With r2SCAN meta-GGA, we obtain for the (001) surface of Ti6MoCo5 (Immm, orthorhombic) (t_film = 6.3 Å) (remark: doubtful) a N(E) within ~0.2 eV of EF of 0.773 states/eV per atom, a near-EF spin polarization of -17.64 % and a highest spin magnetic moment among all atomic sites of 1.288 Bohr magnetons.